First-principles data

A surface Mg atom (bonded to 5 O; 1.1 Å below the adsorbate-free surface's top heavy atom) beside intact adsorbed SiH2Cl2 on hydroxylated MgO(111) substrate with 13.1 × 10¹⁴ bridging OH groups/cm² (coverage 1.09 per nm²) was studied in HSE06 ΔSCF on r2SCAN+rVV10 geometries (remark: its lab check passed, but had no case like this; its calibration, in a metal, may not carry over; at best metastable, as a reacted form is lower; a bond of the surface opens), where its core-level Mg 2p3/2 binding energy (from the vacuum level of the adsorbate-free surface, calibrated to one measured line) equals 51.95 eV.